First-principles data

- Li₂Ni₄O₅ [P-3m1]: r2SCAN+U+rVV10 enthalpy of formation -1.44 eV/atom
- Y2Si2O7 [P-1]: r2SCAN+rVV10 magnetic moment per atom 0.00 μB/atom
- SrB2S4 [Cccm]: HSE06 calculated VBM–CBM gap 3.46 eV
- AlV₂O₄ [P2₁/m]: r2SCAN bulk modulus B 192 GPa
- Sc₄C₃ [R-3m]: HSE06 calculated VBM–CBM gap 0.23 eV
- Cs₃Ag₃Sb₂ [R-3m]: r2SCAN+rVV10 cell volume per atom 36.2 Å^3/atom
- NaLi2VSi4O12 [P-1]: r2SCAN bulk modulus B 69 GPa
- LaY₂Hf₆N₉ [P-31m]: r2SCAN cell volume per atom 12.8 Å^3/atom
- Tl₂Mg₃Te₄ [P-3m1]: r2SCAN+rVV10, with faces that a learned potential relaxed and DFT didn't nanoparticle formation energy ΔEf at a size of 5 nm, using slab models relaxed only with a machine-learned interatomic potential -0.670 eV/atom
- Pb2RuIrO7 [Imma]: r2SCAN magnetic moment per atom 0.00 μB/atom
- La₁₀Si₈O₃ [P6/mmm]: r2SCAN bulk modulus B 84 GPa
- GeMoO₅ [P4/n]: r2SCAN calculated density 4.73 g/cc, formation energy with respect to competing phases 56 meV atom⁻¹, cohesive energy 5.29 eV/atom